First-principles data

zirconium disilicide (space group No. 63), C49 structure, axes c < a < b, in shear on (010) along [001], other stresses relaxed by DFT-r2SCAN → true shear stress (at 17.5% shear strain) 15.2 GPa, true shear stress (at 19.2% shear strain) 14.7 GPa, true shear stress (at 21% shear strain) 13.4 GPa
normal-density SiO₂ continuous random network generated by bond switching, reaction Si-O + HBr → Si-Br + H-O of one molecule with one Si-O bond, at one 1.63 Å bond picked for a low product, with the attacked Si bonded to 4 O, and the leaving O to 2 Si at an angle of 133° to the bond by r2SCAN+rVV10 (remark: the glass is a bond-switching model; rough, as the saddle's unstable mode wasn't resolved) → zero-point correction to the transition-state energy (relative to the free gas and the empty glass) 0.08 eV
amorphous In-Ga-Zn oxide (In:Ga:Zn = 3:1:2), In atom (bonded to 6 O; 2.73 Å from the defect) at interstitial H (charge +1; as a hydroxyl; nearest metals In at 2.5 Å, Ga at 2.5 Å, In at 2.6 Å, In at 2.7 Å and Zn at 2.8 Å) by LAK on r2SCAN geometries (remark: such values missed their lab check, which had only other elements; a learned potential made the glass) → quadrupole coupling C_Q of ¹¹⁵In 171 MHz
Si₃H₈* → SiH₃SiH₂SiH₂* + H* on Br-precovered, Si-terminated Mo₃Si(110) (7.4 Br/nm²), 1.35 nm² cell by r2SCAN+rVV10//rev-vdW-DF2 (remark: the same calculation in rev-vdW-DF2 missed its lab check on clean surfaces' barriers; the layer rearranges into a higher form than its reference, and a lower one may exist; only an estimate, as no saddle converged) → reverse activation barrier from the separately adsorbed products 0.86 eV, energy of the transition state relative to the gas-phase reactant 0.70 eV